Computed values

Σ27 (552)[1-10] symmetric tilt grain boundary in bcc Ta
functional: r²SCAN
remark: this method missed its lab check; may depend on the cell's size
grain boundary energy: 1.345 J/m²
excess volume per area: 0.14 Å

asymmetric tilt grain boundary in fcc Cu with tilt axis [111], θ = 56.4° and GB planes (-5 9 -4)/(-18 7 11)
functional: RPBE
remark: not checked against measurements; a lower structure may exist; sensitive to the k-points; may depend on the cell's size
grain boundary energy: 0.69 J/m²

(410)[001] symmetric tilt CSL boundary (Σ = 17) in B1-phase TaC
functional: RPBE
remark: not checked against measurements
grain boundary energy: 1.978 J/m²

Σ39 (752)[-111] symmetric tilt grain boundary in bcc W
functional: GGA-PBEsol
remark: the same calculation in r2SCAN missed its lab check
grain boundary energy: 2.636 J/m²

Σ25 (430)[001] symmetric tilt grain boundary in fluorite CoSi2
functional: RPBE
remark: not checked against measurements; may include another fault beside the boundary; a lower structure may exist; may depend on the cell's size
grain boundary energy: 0.807 J/m²

(43-71) twin grain boundary in WC-structure TaN
functional: r²SCAN
remark: not checked against measurements; a lower structure may exist
grain boundary energy: 2.898 J/m²
excess volume per area: 0.54 Å

CsCl-type RhAl with a Σ3 (55-1)/(117)[1-10] asymmetric tilt grain boundary
functional: GGA-PBEsol
remark: not checked against measurements
grain boundary energy: 1.381 J/m²

the Σ3 (11-1)/(-1-15)[1-10] asymmetric tilt grain boundary in rock-salt HfN
functional: RPBE
remark: not checked against measurements
grain boundary energy: 1.367 J/m²

Σ51 (117)[1-10] symmetric tilt grain boundary in CsCl-type IrAl
functional: RPBE
remark: not checked against measurements
grain boundary energy: 1.105 J/m²

Σ3(44-5)/(-2-27)[1-10] asymmetric tilt GB in bcc Mo
functional: r²SCAN
remark: this method missed its lab check
grain boundary energy: 0.95 J/m²
excess volume per area: 0.09 Å

the (332)[1-10] symmetric tilt grain boundary in C11b MoSi2
functional: RPBE
remark: not checked against measurements
grain boundary energy: 1.656 J/m²

Σ73 (830)[001] symmetric tilt grain boundary in fcc Ir
functional: RPBE
remark: the same calculation in r2SCAN missed its lab check
grain boundary energy: 1.715 J/m²